DFT results

formula; symmetry; case; method; remark; substitution energy [eV]
zinc blende CdSe; -; Au(Cd) center, 1 in 16; MACE-MPA-0 (machine-learned potential); -; 1.46
ZrNiSi2; Cmcm; Cu substituting for Ni, 1 in 8; DFT (PBEsol); doubtful: it relaxed to a cell whose proportions differ from the given one's by over 8%; 1.41
InGaPAs; Pmm2; N(P) center (next to 2 Ga and 2 In), 1 in 8; MACE-MPA-0 (machine-learned potential); -; 1.21
Zn3Ga2Se6; R3; B substituting for Zn, 1 in 9; hybrid DFT (HSE06); doubtful: it includes the strain energy of another functional's geometry; 3.66
cubic BAs; F-43m; Au substituting for B, 1 in 27; vdW-DF-cx; doubtful: it includes the strain energy of another functional's geometry; 3.60
Cu2GeSSe2; Cm; P substituting for S, 1 in 6; hybrid DFT (HSE06); -; 0.92
WSTe; P6̄m2; Cl(Te) center, 1 in 8; HSE06+D3(BJ); doubtful: it includes the strain energy of another functional's geometry; -0.26
La2IrIn8; Cmmm; Sr substituting for La, 1 in 6; DFT (r2SCAN); -; 0.87
H₂MnPCO₆; C2/m; As(P) center, 1 in 4; DFT (PBEsol); -; 3.83
hexagonal WSi2; P6222; Au substituting for Si, 1 in 18; PET-OMat-S (machine-learned potential); -; 1.42
RuAl2; Fddd; Ag substituting for Ru, 1 in 8; DFT (PBEsol); -; 3.03
A15 Cr₃Ir; -; Mo(Ir) center, 1 in 8; PET-MAD-S 1.6 (machine-learned potential); -; 0.89
B1 InAs; -; Pd(In) center, 1 in 16; SevenNet-0 (machine-learned potential); -; -0.22
spinel ZnGa2O4; Fd-3m; Nb substituting for Zn, 1 in 4; N12; doubtful: it includes the strain energy of another functional's geometry; 3.02
Ga₅AlSb₆; Pmm2; In(Ga) center (site 2 of 3), 1 in 10; hybrid DFT (HSE06); -; 0.14
BaInAuGe₂; I4mm; Sn(Ge) center, 1 in 10; DFT (PBEsol); -; -0.10